compound, space group, theory, result
Sc₂Al₃AgSe₈, Imm2, HSE06, highest phonon frequency at q = 0 for the cell used in the calculation 359.4 cm⁻¹; mixing energy relative to Sc₅AgSe₈ and Al₅AgSe₈ in the F-43m structure 13.09 meV/atom
CsRb₂Na₃As₂, R-3m, r²SCAN, highest phonon frequency at q = 0 for the cell used in the calculation 275.9 cm⁻¹
BeCdGeSO₃, P1, r²SCAN, highest phonon frequency at q = 0 for the cell used in the calculation 878.5 cm⁻¹
Zn₂CdSe₃, Cmc2₁, r²SCAN, highest phonon frequency at q = 0 for the cell used in the calculation 216.4 cm⁻¹; mixing energy relative to CdSe and ZnSe in the P63mc structure 2.657 meV/atom
MgCdSe2, I-42d, r²SCAN, highest phonon frequency at q = 0 for the cell used in the calculation 290.9 cm⁻¹
Sb₃GaSe₂S₂Te₂, Cm, rVV10, highest phonon frequency at q = 0 for the cell used in the calculation 249.7 cm⁻¹; mixing energy relative to Sb₃GaSe₄Te₂ and Sb₃GaS₄Te₂ in the Cm structure -4.634 meV/atom
K₂BaMoWO₈, R3m, HSE06, highest phonon frequency at q = 0 for the cell used in the calculation 972.6 cm⁻¹
SnO, Pca21, LDA, highest phonon frequency at q = 0 for the cell used in the calculation 512.0 cm⁻¹
Cs₂RhF₅, P4/mmm, r²SCAN, highest phonon frequency at q = 0 for the cell used in the calculation 513.6 cm⁻¹
BaSiCl5F, I4mm, PBEsol, highest phonon frequency at q = 0 for the cell used in the calculation 632.9 cm⁻¹
Y₄SeO₃F₄, I4mm, r²SCAN, highest phonon frequency at q = 0 for the cell used in the calculation 490.8 cm⁻¹
AgBC₄P₃N, R3m, r²SCAN, highest phonon frequency at q = 0 for the cell used in the calculation 2302 cm⁻¹
Zn2SiO4, Fd-3m, PBEsol, highest phonon frequency at q = 0 for the cell used in the calculation 802.4 cm⁻¹
Hf3In, Fmmm, PBEsol, highest phonon frequency at q = 0 for the cell used in the calculation 167.1 cm⁻¹
Ca₂CuAuGa, Cm, PET-OMat-S (machine-learned potential), highest phonon frequency at q = 0 for the cell used in the calculation 197.3 cm⁻¹; mixing energy relative to Ca₂Cu₂Ga and Ca₂Au₂Ga in the Immm structure -7.164 meV/atom
tricopper arsenide, Pm-3m, AM05, highest phonon frequency at q = 0 for the cell used in the calculation 339.0 cm⁻¹
KZnAuSe₂, Cmme, PET-OMat-S+D3(BJ) (machine-learned potential), highest phonon frequency at q = 0 for the cell used in the calculation 226.3 cm⁻¹
OsRuFe₂P₈, C2/m, HSE06, highest phonon frequency at q = 0 for the cell used in the calculation 522.3 cm⁻¹; mixing energy relative to RuFeP₄ and OsFeP₄ in the P2/m structure -0.779 meV/atom
BeAl₂Te₃Se, P1, r²SCAN, highest phonon frequency at q = 0 for the cell used in the calculation 456.7 cm⁻¹; mixing energy relative to BeAl₂Te₄ and BeAl₂Se₄ in the I-4 structure 15.82 meV/atom
LaCo₂Si₂, Fmmm, SevenNet-0 (machine-learned potential), highest phonon frequency at q = 0 for the cell used in the calculation 357.2 cm⁻¹
InSeS₂, P1, PET-OMat-S+D3(BJ) (machine-learned potential), highest phonon frequency at q = 0 for the cell used in the calculation 348.1 cm⁻¹
Ca₂LaNbO₆, I4/m, r2SCAN+D3(BJ)-ATM, highest phonon frequency at q = 0 for the cell used in the calculation 813.1 cm⁻¹
ZrGeSb, P4/nmm, PET-OMAD-S (machine-learned potential), highest phonon frequency at q = 0 for the cell used in the calculation 218.6 cm⁻¹
STO, R-3, r²SCAN, highest phonon frequency at q = 0 for the cell used in the calculation 701.4 cm⁻¹